Calculated properties

## Y3Pd2 (space group R-3), Zr substituting for Y (10-fold site), 1 in 18
r2SCAN+SOC results
remark: doubtful: it includes the strain energy of another functional's geometry
substitutional energy: 0.66 eV

## Mo₄S₄Se₃Te (space group P1), substitutional As on the S site (site 1 of 4), 1 in every 8 substituted
MACE-MPA-0+D3(BJ) (machine-learned potential) results
substitutional energy: 1.43 eV

## Cr₅S₈ (space group C2/m), substitutional O on the S site (site 2 of 3), 1 in every 16 substituted
r2SCAN results
remark: not the ground state
substitutional energy: -1.65 eV

## rhombohedral LaAlO3 (space group R-3c), Pd substituting for Al, 1 in 8
r2SCAN+rVV10 results
substitutional energy: 8.87 eV

## Al₃Pd₂Nb (space group P4/mmm), substitutional Mn on the Nb site, 1 in every 4 substituted
MACE-MPA-0 (machine-learned potential) results
substitutional energy: 0.47 eV

## NiWP (space group P31m), substitutional S on the P site (3-fold site), 1 in every 9 substituted
PBEsol results
substitutional energy: 1.69 eV

## Mo₈V₃ (space group C2/m), substitutional Nb on the vanadium site (site 2 of 2), 1 in every 9 substituted
SOGGA11 results
remark: doubtful: it includes the strain energy of another functional's geometry
substitutional energy: 0.10 eV

## WBa₂O₅ (space group Pnma), substitutional Ti on the W site, 1 in every 4 substituted
r2SCAN+D3(BJ)-ATM results
substitutional energy: 1.98 eV

## La₂MgGeO₆ (space group R3̄), substitutional Hf on the La site, 1 in every 8 substituted
PBEsol results
substitutional energy: 3.70 eV

## GaCu₂RuSc₄ (space group R3̄m), substitutional Si on the Ga site, 1 in every 4 substituted
r2SCAN+SOC results
substitutional energy: -0.14 eV

## Al₄NP₃ (space group Amm2), substitutional Zn on the Al site (next to 4 P), 1 in every 24 substituted
r2SCAN results
substitutional energy: 1.69 eV

## ScYN₂ (space group Pmm2), substitutional Sb on the N site (site 6 of 8), 1 in every 16 substituted
HSE06 results
substitutional energy: 7.68 eV

## B11 AuTi (space group P4/nmm), substitutional Cu on the Ti site, 1 in every 16 substituted
r2SCAN+rVV10 results
substitutional energy: 1.76 eV

## V3Fe (space group Pm-3n), Al substituting for Fe, 1 in 8
PET-OMat-S (machine-learned potential) results
substitutional energy: 0.11 eV

## Au₂NiSc₃ (space group P4/mmm), substitutional Pt on the Ni site, 1 in every 4 substituted
r2SCAN+rVV10 results
substitutional energy: -1.77 eV

## ZrLa₇ (space group Fm3̄m), substitutional Ca on the La site (next to 12 La), 1 in every 28 substituted
HSE06 results
remark: doubtful
substitutional energy: 0.43 eV

## Zr2TiNi4Sb4 (space group I-42m), Bi substituting for Sb (site 1 of 2), 1 in 12
HSE06 results
remark: doubtful: it includes the strain energy of another functional's geometry
substitutional energy: 0.78 eV

## MoTi₂Si₂ (space group P4/mbm), substitutional Cr on the Mo site, 1 in every 6 substituted
r2SCAN+rVV10 results
substitutional energy: 0.91 eV

## trirutile V₂WO₆, substitutional Au on the W site, 1 in every 4 substituted
HSE06 results
remark: doubtful: the cell isn't fully relaxed
substitutional energy: 8.50 eV

## Ca2TaPt3Si4 (space group C222), Ni substituting for Pt (4-fold site), 1 in 9
MACE-MPA-0 (machine-learned potential) results
substitutional energy: 1.19 eV

## cubic inverse perovskite Ca₃GeO, substitutional H on the O site, 1 in every 7 substituted
MACE-MPA-0 (machine-learned potential) results
substitutional energy: 5.93 eV

## Ti2Ru3IrAl2 (space group P4/mmm), Mo substituting for Ru (next to 4 Al and 4 Ti), 1 in 12
HSE06 results
substitutional energy: 3.03 eV

## SnZnBa₂ (space group Fm3̄m), substitutional Ca on the Ba site, 1 in every 16 substituted
GAM results
substitutional energy: 0.05 eV

## V₅Se₄ (space group I4/m), substitutional Y on the vanadium site (12-fold site), 1 in every 15 substituted
PBEsol results
substitutional energy: 1.63 eV

## 2H-SiC, substitutional Zn on the Si site, 1 in every 18 substituted
PET-OMat-S (machine-learned potential) results
substitutional energy: 4.02 eV

## Ruddlesden–Popper Ti₂Sr₃O₇ (space group I4/mmm), substitutional P on the O site (site 1 of 3), 1 in every 28 substituted
r2SCAN+rVV10 results
substitutional energy: 8.17 eV

## cubic perovskite NbBaO₃, substitutional Al on the Nb site, 1 in every 7 substituted
r2SCAN results
substitutional energy: -0.79 eV

## InCuS₂ (space group R3m), substitutional N on the S site (next to 1 Cu and 3 In), 1 in every 14 substituted
N12 results
substitutional energy: 1.48 eV

## Ga₃RhCa (space group I4mm), substitutional Si on the Ga site (8-fold site), 1 in every 15 substituted
r2SCAN results
substitutional energy: -0.05 eV

## ZnK₂Cs₂Sb₂ (space group R3̄m), substitutional As on the Sb site, 1 in every 8 substituted
PET-OMat-S (machine-learned potential) results
substitutional energy: 0.03 eV

## Y2HfO5 (space group C2/c), In substituting for Hf, 1 in 4
r2SCAN+D3(BJ) results
substitutional energy: 8.30 eV

## Ti3Cu2Ga (space group P4/mmm), Hg substituting for Ga, 1 in 4
LDA results
remark: doubtful: it includes the strain energy of another functional's geometry
substitutional energy: 1.14 eV